We ran HSE06 on r2SCAN geometries on 90° Shockley partial dislocation with an Co interstitial in Si in #227 (Burgers vector 1/6⟨112⟩, line along ⟨110⟩, glide plane (111), core structure: glide set, with the single-period reconstruction, one defect per 15.4 Å of line) (remark: the same calculation in r2SCAN missed its lab check; the clean core has a lower form, which was corrected for) and found that its Eb to the dislocation (Eb > 0 attractive), EF at midgap, q_core = 0, q_bulk = +1 is 0.11 eV, its defect–dislocation interaction energy at defect charge q = +1, with attraction counted as positive is 0.09 eV and its defect–dislocation interaction energy at defect charge q = 0, with attraction counted as positive is 0.67 eV.